Calculated properties

An O atom (bonded to 1 In and 2 Ga; 3.43 Å from the defect) at interstitial H (charge +1; as a hydroxyl; nearest metals Ga at 2.5 Å, Zn at 2.5 Å, Zn at 2.7 Å, Ga at 2.8 Å and Ga at 3.0 Å) in amorphous InGaZnO4 (a-InGaZnO4) was studied in LAK on r2SCAN geometries (remark: such values missed their lab check; a learned potential made the glass; includes a lasting rearrangement of the glass), where its ¹⁷O QCC (C_Q) equals 5.38 MHz.